compound	space group	system	theory	remark	result
Ru	P6_3/mmc, #194	atomic hydrogen adsorbed on the (0001) surface, one H atom for each 8.1 Å of step, square-microfaceted close-packed A step, on a non-reconstructed (01-19) vicinal face whose terraces average 10.5 Å across and are bounded alternately by A and B steps	r2SCAN+rVV10 on rescaled PBEsol geometries	not checked against measurements; the binding is too near zero to tell its sign	binding energy to the step (from its best terrace site to its best step site, positive if it gathers at steps) 0.01 eV; change in the step energy per length (on moving the H from the terrace to the step) -1 meV/Å; log10 of the ratio of its best step site's occupancy to its best terrace site's (dilute Boltzmann estimate at 25 °C) 0.1; log10 of the ratio of its best step site's occupancy to its best terrace site's (dilute Boltzmann estimate at 200 °C) 0.1; log10 of the ratio of its best step site's occupancy to its best terrace site's (dilute Boltzmann estimate at 400 °C) 0.1
Cu	Fm-3m, #225	molybdenum impurity atom on the (100) facet, (9 -1 1) vicinal without reconstruction, 11.4 Å wide terraces separated by steps running along [011], Mo–Mo spacing 7.6 Å parallel to the steps	r2SCAN+rVV10 on rescaled PBEsol geometries	not checked against measurements; a single point with large forces left, so relaxing it would change the energy; relaxed with another moment than this method's	binding energy to the step (from its best terrace site to its best step site, positive if it gathers at steps) 0.24 eV; change in the step energy per length (on moving the Mo from the terrace to the step) -32 meV/Å; log10 of the ratio of its best step site's occupancy to its best terrace site's (dilute Boltzmann estimate at 25 °C) 4.1; log10 of the ratio of its best step site's occupancy to its best terrace site's (dilute Boltzmann estimate at 200 °C) 2.6; log10 of the ratio of its best step site's occupancy to its best terrace site's (dilute Boltzmann estimate at 400 °C) 1.8